Simulation summary

With B2GP-PLYP-D3(BJ)//ωB97X-D3(BJ), we obtain for the gas-phase ion-pair formation e⁻ + VHEt3 → VHEt2⁺ (rearranged) + C2H5⁻ + e⁻ (remark: not checked against measurements; a ground state's spin is unsure) a thermochemical threshold at 0 K of 8.83 eV.
With ωB97M-V//ωB97X-D3(BJ), we obtain for the gas-phase ion-pair formation e⁻ + BCl(NMe2)2 → BCl(NMe2)⁻ + NMe2⁺ (rearranged) + e⁻ (remark: not checked against measurements) a thermochemical threshold at 0 K of 9.94 eV.
Calculations on the gas-phase dissociative ionization e⁻ + NbCl5(OMe2) → NbCl5⁺ + Me2O + 2 e⁻ with ωB97M-V//ωB97X-D3(BJ) (remark: not checked against measurements) yield a thermochemical threshold at 0 K of 10.99 eV.
With B2GP-PLYP-D3(BJ)//ωB97X-D3(BJ), we obtain for the gas-phase dissociative electron attachment e⁻ + W(CO)5(SMe2) → W(CO)4(SMe2)⁻ + CO (remark: not checked against measurements) a thermochemical threshold at 0 K of 0.50 eV.
Calculations on the gas-phase dissociative ionization e⁻ + Mg(EtCp)(OH) → Mg(EtCp) + OH⁺ + 2 e⁻ with CCSD(T)//ωB97X-D3(BJ) (remark: not checked against measurements) yield a thermochemical threshold at 0 K of 17.65 eV.
Calculations on the electron-induced ion-pair dissociation of gaseous TeCl(NiPr₂) into the TeCl⁻ anion and a rearranged NiPr₂⁺ cation with ωB97M-V//ωB97X-D3(BJ) (remark: not checked against measurements) yield a thermochemical threshold at 0 K of 4.25 eV.
With ωB97M-V//ωB97X-D3(BJ), we obtain for the gas-phase dissociative ionization e⁻ + ScCl2(NMe2) → ScCl2 + NMe2⁺ (rearranged) + 2 e⁻ (remark: not checked against measurements; unsure, as CCSD(T) disagrees) a thermochemical threshold at 0 K of 9.57 eV.
Calculations on the gas-phase dissociative ionization e⁻ + P(SiMe3)Cl2 → PCl2 + SiMe3⁺ + 2 e⁻ with B2GP-PLYP-D3(BJ)//ωB97X-D3(BJ) (remark: not checked against measurements) yield a thermochemical threshold at 0 K of 9.06 eV.
With ωB97M-V//ωB97X-D3(BJ), we obtain for the gas-phase dissociative electron attachment e⁻ + CrO2(OiPr)2 → CrO(OiPr)2⁻ + O (remark: not checked against measurements; the double hybrid and the other functionals disagree) a thermochemical threshold at 0 K of 2.25 eV.
With r²SCAN-D4//ωB97X-D3(BJ), we obtain for the gas-phase dissociative electron attachment e⁻ + CoH(iPr-amd) → CoH + iPr-amd⁻ (iPr-amd: N,N'-diisopropylacetamidinato) (remark: not checked against measurements) a thermochemical threshold at 0 K of 1.67 eV.
Calculations on the gas-phase dissociative ionization e⁻ + Co(CO)(NO)(thf) → Co(NO)(thf) + CO⁺ + 2 e⁻ (thf: tetrahydrofuran) with ωB97M-V//ωB97X-D3(BJ) (remark: not checked against measurements; spin-contaminated) yield a thermochemical threshold at 0 K of 15.45 eV.
With B2GP-PLYP-D3(BJ)//ωB97X-D3(BJ), we obtain for the gas-phase ion-pair formation e⁻ + Ti(SiH3)(NMe2)3 → Ti(SiH3)(NMe2)2⁻ + NMe2⁺ (rearranged) + e⁻ (remark: not checked against measurements) a thermochemical threshold at 0 K of 8.94 eV.
Calculations on the gas-phase dissociative electron attachment e⁻ + BCl2(iPr-amd) → BCl2⁻ + iPr-amd (iPr-amd: N,N'-diisopropylacetamidinato) with B2GP-PLYP-D3(BJ)//ωB97X-D3(BJ) (remark: not checked against measurements) yield a thermochemical threshold at 0 K of 4.26 eV.
With B2GP-PLYP-D3(BJ)//ωB97X-D3(BJ), we obtain for the gas-phase dissociative ionization e⁻ + TiF(NMe2) → TiF + NMe2⁺ (rearranged) + 2 e⁻ (remark: not checked against measurements) a thermochemical threshold at 0 K of 9.34 eV.
With CCSD(T)//ωB97X-D3(BJ), we obtain for the gas-phase ion-pair formation e⁻ + SiH(NMe2)2 → SiH(NMe2)⁻ + NMe2⁺ (rearranged) + e⁻ (remark: not checked against measurements) a thermochemical threshold at 0 K of 7.86 eV.
With CCSD(T)//ωB97X-D3(BJ), we obtain for the gas-phase dissociative electron attachment e⁻ + Sc(SiMe3)Cl2 → Sc(SiMe3)Cl⁻ + Cl (remark: not checked against measurements; a ground state's spin is unsure) a thermochemical threshold at 0 K of 4.08 eV.